PBEsol predicts that the Co_Ni substitution at the CSL Σ5 (210)[001] symmetric tilt boundary in CaF2-structured NiSi₂ (one solute atom per 1.30 nm²) (remark: not checked against measurements) has a lowest segregation energy, referenced to a substitutional site in bulk NiSi₂ (negative values favour segregation) of 0.08 eV.

PBEsol predicts that As substitution for Si at the Si-terminated NiSi₂(111) ∥ Ti-terminated TiN(111) CSL interface (one solute atom per 0.88 nm², matched at 7:12 surface cells, rotated by 10.9°, TiN strained by -2.8% and -2.8%) (remark: not checked against measurements; an idealized interface, with no sites tried inside the TiN) has a lowest segregation energy, referenced to a substitutional site in bulk NiSi₂ (negative values favour segregation) of -0.64 eV.